Computed values

| compound | symmetry | case | method | result |
|---|---|---|---|---|
| Ag2 Cd1 Ge1 S4 | Pna2₁, No. 33 | phosphorus-on-sulfur substitution | the study of a defect (r²SCAN, against HSE06's band edges) | defect's formation energy in mid-gap, under the growth that favours it 1.11 eV |
| As1 Hg1 Li1 O4 | Cmcm, No. 63 | - | DFT-r2SCAN | formation energy -1.33 eV/atom |
| Cu4Te3Se | Pmm2 | (001) surface | DFT-r2SCAN | surface energy 0.09 J/m2 |
| Li1 Mg1 Pd2 | Fm-3m, No. 225 | - | DFT-r2SCAN | magnetic moment 0.00 μB/atom |
| AgCd2AlTe4 | I-42m | - | DD-r²SCANH with spin-orbit coupling | excess of the least direct gap over the band gap by DD-r2SCANH 0.00 eV |
| Ba1 Ca2 O8 V2 | R-3, No. 148 | - | DFT-r2SCAN | bulk modulus 89 GPa |
| Bi17In6SbO36 | P1 | - | r²SCANh | theoretical band gap with spin-orbit coupling 3.04 eV; density 8.28 g/cm³; energy above competing phases 76 meV/atom |
| Zr2PdGa3 | Cm | - | DFT-r2SCAN | volume 17.5 Å³/atom |
| Y4CuS3 | Cmmm | - | DFT-r2SCAN | volume 21.7 Å³/atom |
| UPu6O12 | R-3 | - | DFT-r2SCAN | volume 15.2 Å³/atom |
| Ca1 N4 Ti3 | I4/mmm, No. 139 | (100) slab | DFT-r2SCAN | adsorption energy of CH3 by r2SCAN 0.24 eV |
| Ga5 O12 Sc3 | Cm, No. 8 | - | G0W0 from r²SCAN (with r²SCAN's spin-orbit coupling added) | theoretical least direct gap by G0W0 with spin-orbit coupling 5.54 eV; theoretical excess of the least direct gap over the band gap by G0W0 with spin-orbit coupling 0.00 eV |
| TaVO4 | I41md | - | DFT-r2SCAN | density 7.42 g/cm³; energy above competing phases -35 meV/atom; cohesive energy 6.94 eV/atom |
| Sn1 Ta8 | R-3, No. 148 | (10-10) slab | DFT-r2SCAN | surface energy 2.37 J/m2 |
| Cu1 Hg1 In1 Te3 | C222₁, No. 20 | carriers: holes | HSE06 with spin-orbit coupling where it matters, at 300 K | density-of-states mass of the holes in HSE06 0.37 mₑ |
| Cr1 O6 Ti2 | P-31m, No. 162 | (10-12) slab | DFT-PBEsol | surface energy 0.53 J/m2 |